First-principles data

| formula | system | method | remark | result |
|---|---|---|---|---|
| fluorine-terminated (0001) surface of α-quartz SiO2 (9.7 F atoms per nm²) | etch step (*O)SiF3 + CF2(g) → SiF3-CF2-*O (CF2 inserting into the Si-O back bond; once the site has reacted with 1 HF), A_cell = 1.44 nm² | transition-state theory on r2SCAN+rVV10 | this method missed its lab check on barriers | log10 of the reaction rate per free site in s⁻¹ from the gas phase at 1 Torr and 25 °C -15.2; log10 of the reaction rate per free site in s⁻¹ from the gas phase at 1 Torr and 250 °C -8.6; log10 of the reaction rate per free site in s⁻¹ from the gas phase at 1 Torr and 600 °C -4.9; log10 of the forward rate constant (s⁻¹) at 25 °C, starting from the adsorbed reactant -8.7; log10 of the forward rate constant (s⁻¹) at 250 °C, starting from the adsorbed reactant -0.8; log10 of the forward rate constant (s⁻¹) at 600 °C, starting from the adsorbed reactant 3.4 |
| biaxially strained (+1.5%) clean Si(001)-(2×1) | reaction SiH2Cl2(g) → SiH2Cl* + Cl* (dissociative adsorption; the two halves go to the two atoms of one dimer) at whichever two nearby dimer atoms give the lowest path (bare Si and bare Si), in-plane supercell area 2.44 nm² | transition-state theory on r2SCAN+rVV10 | this method missed its lab check on barriers; a barrierless path may exist | log10 of the reaction rate per free site in s⁻¹ from the gas at 1 Torr and 400 °C 2.8; log10 of the reaction rate per free site in s⁻¹ from the gas at 1 Torr and 600 °C 2.5; log10 of the reaction rate per free site in s⁻¹ from the gas at 1 Torr and 800 °C 2.4; log10 of the reaction rate per free site in s⁻¹ from the gas at 1 Torr and 1000 °C 2.3; base-10 logarithm of the rate constant (s⁻¹) at 400 °C, with the adsorbed state as the initial state 11.0; base-10 logarithm of the rate constant (s⁻¹) at 600 °C, with the adsorbed state as the initial state 11.2 |
| otherwise H-terminated Si(001)-(2×1) | reaction Si2H6(g) → Si2H5* + H* (dissociative adsorption; Si2H5 goes to the Ge atom and H to the Si atom) at the two atoms of one dimer (bare Si and bare Ge), in-plane supercell area 2.36 nm² | transition-state theory on ωB97M-V//r2SCAN+rVV10 with a CCSD(T) cluster correction | r2SCAN+rVV10 missed its lab check on barriers | log10 of the reaction rate per free site in s⁻¹ from the gas at 1 Torr and 400 °C 2.6; log10 of the reaction rate per free site in s⁻¹ from the gas at 1 Torr and 600 °C 2.4; log10 of the reaction rate per free site in s⁻¹ from the gas at 1 Torr and 800 °C 2.4; log10 of the reaction rate per free site in s⁻¹ from the gas at 1 Torr and 1000 °C 2.4; base-10 logarithm of the rate constant (s⁻¹) at 400 °C, with the adsorbed state as the initial state 9.8; base-10 logarithm of the rate constant (s⁻¹) at 600 °C, with the adsorbed state as the initial state 10.4 |
| H-terminated Ge(111) | reaction SnCl4(g) + H* → SnCl3* + HCl(g) (exchange with a surface group; the two bonds swap partners) at a surface Ge atom, in-plane supercell area 1.25 nm² | transition-state theory on HSE06-D3(BJ)//r2SCAN+rVV10 | not checked against measurements; a lower path may exist | log10 of the reaction rate per free site in s⁻¹ from the gas at 1 Torr and 300 °C -6.9; log10 of the reaction rate per free site in s⁻¹ from the gas at 1 Torr and 400 °C -5.5; log10 of the reaction rate per free site in s⁻¹ from the gas at 1 Torr and 500 °C -4.5; base-10 logarithm of the rate constant (s⁻¹) at 300 °C, with the adsorbed state as the initial state 0.2; base-10 logarithm of the rate constant (s⁻¹) at 400 °C, with the adsorbed state as the initial state 2.2; base-10 logarithm of the rate constant (s⁻¹) at 500 °C, with the adsorbed state as the initial state 3.6 |